Computed values

crystal & symmetry & theory & average volume per atom [A^3/atom] \\
\hline
monoclinic Tl₂FeC₂O₆ & C2/m, monoclinic & r2SCAN+U+rVV10 & 13.5 \\
orthorhombic CmP₃O₉ & C222₁, orthorhombic & r²SCAN & 13.4 \\
tetragonal PdNi₂ & I4/mmm, tetragonal & r²SCAN & 12.1 \\
orthorhombic Ga₅Co₆Fe & Cmmm, orthorhombic & r²SCAN & 11.6 \\
RbSeH·H2O & Cmc21 & r2SCAN+rVV10 & 17.3 \\
rhombohedral Al₄Ir₂Fe & R3̄m, rhombohedral & r²SCAN & 14.6 \\
Ti5CrCo6 & Cmmm & r²SCAN & 13.1 \\
Na2NiZr(P2O7)2 & P1 & r2SCAN+U & 12.0 \\
HfNiGa & P-62c & r²SCAN & 15.2 \\
BaCo2Al9 & P6/mmm & r²SCAN & 17.7 \\
Co2Pd8Pt & C2/m & r²SCAN & 14.4 \\
orthorhombic GaSe₂H & Pna2₁, orthorhombic & r²SCAN & 22.6 \\